{"formula": "Y6CoBr10", "sg": "No. 2", "case": "(010) face, 8.0 Å film", "xc": "PBEsol", "conduction band minimum below the vacuum level [eV]": 3.80}
{"formula": "BiGaSe3", "sg": "P21/m", "case": "(010) surface, 3.9 Å film", "xc": "PET-OMAD-S (machine-learned potential)", "E_surf [J m-2]": 0.22}
{"formula": "CuGeO3", "sg": "C2/m", "case": "sheet, 2 layers", "xc": "HSE06+D3", "remark": "not the ground state", "net spin moment [μB per atom]": 0.20}
{"formula": "BaCaAl4O8", "sg": "No. 6", "xc": "HSE06", "average distance between Ca and its 7 nearest neighbours [angstrom]": 2.532, "average distance between Ba and its 7 nearest neighbours [angstrom]": 2.598}
{"formula": "Zn3Se2Te", "sg": "No. 156", "case": "point defect Br_Se (site 1 of 4), 1 in 16", "xc": "PBEsol", "calculated largest eigenvalue gap in the neighborhood of the Fermi level [eV]": 0.272, "calculated HOMO-LUMO gap [eV]": 0.000}
{"formula": "CaNi2In2", "sg": "No. 12", "case": "(110) face, 11.1 Å film", "xc": "r2SCAN+rVV10", "density of states within about 0.2 eV of the Fermi energy [states/eV per atom]": 0.642}
{"formula": "Nb2S", "sg": "P4/nmm", "case": "(100) surface, 8.3 Å film", "xc": "PET-MAD-S 1.6 (machine-learned potential)", "E_surf [J m-2]": 2.05}
{"formula": "Ge2Sb4STe7", "sg": "No. 6", "case": "neutral point defect Ge_i, 28-atom cell, from the pure elements", "xc": "HSE06", "remark": "doubtful: it includes the strain energy of another functional's geometry", "E_form [eV]": 1.84}